[HSE06 (relaxed in HSE06)] O interstitial in low-density amorphous InGaZnO4 (5.53 g/cm³), at a site where it rests at charge 0 as a peroxide ion, with O bonded to Ga at 1.99 Å, Zn at 2.10 Å, Zn at 2.43 Å, and O bonded to Zn at 1.98 Å, Zn at 2.01 Å (remark: a learned potential made the glass; not checked against measurements, and a related check on crystals missed; one site in one model): E_CBM - E(0/-1) = 0.65 eV, E_CBM - E(-1/-2) = 1.42 eV, E(0/-2) - E_VBM = 1.46 eV, E(0/-1) - E_VBM = 1.85 eV, E(-1/-2) - E_VBM = 1.07 eV